Simulation summary

r2SCAN gives Cs2RbNa(O2)2 in C2 a formation energy of -1.1 eV/atom.
an optimally tuned hybrid (PBE-based) gives CsPbCl3 in P-1 an optimally tuned short-range exact-exchange fraction of 42.0 % and a position variance ⟨r²⟩ − ⟨r⟩² of the tuning Wannier function of 1.56 Å².
r2SCAN predicts that Ba4Cd3O4S3 in R3m has a volume per atom of 24 A^3/atom.
r2SCAN+U predicts that Ba2MnInO5 in Ima2 has a net spin moment of 0.0 μ_B/atom.